{"compound": "Ti8CO4", "space_group": "P-4m2", "system": "neutral interstitial Ti (Ti_i), 26 atoms per supercell", "method": "r2SCAN", "largest shift of a host atom [Å]": 1.012}
{"compound": "SrPt2Zn3", "space_group": "P6/mmm", "system": "neutral interstitial Sr (Sr_i), 36 atoms per supercell", "method": "r2SCAN", "largest shift of a host atom [Å]": 1.377}
{"compound": "Y3VPd12", "space_group": "P4/mmm", "system": "neutral B interstitial (B_i), 32 atoms per supercell", "method": "r2SCAN", "largest shift of a host atom [Å]": 0.107}
{"compound": "Zn3Se2Te", "space_group": "P3m1", "system": "neutral Cu interstitial (Cu_i), 24 atoms per supercell", "method": "r2SCAN", "largest shift of a host atom [Å]": 0.329}
{"compound": "Rb2KAs", "space_group": "P63/mmc", "system": "neutral F interstitial, 32-atom cell", "method": "r2SCAN", "largest shift of a host atom [Å]": 0.461}
{"compound": "NaSrVF6", "space_group": "P312", "system": "neutral interstitial Sr (Sr_i), 27 atoms per supercell", "method": "r2SCAN", "largest shift of a host atom [Å]": 1.555}
{"compound": "Rb2PoBr6", "space_group": "I4/m", "system": "neutral vacancy on the Br sublattice (VBr) (3-fold site), 36 atoms per supercell", "method": "r2SCAN", "largest shift of a host atom [Å]": 0.545}
{"compound": "Al3B5N5P3", "space_group": "Cm", "system": "neutral interstitial B (B_i), 32 atoms per supercell", "method": "r2SCAN+D3(BJ)", "largest shift of a host atom [Å]": 1.103}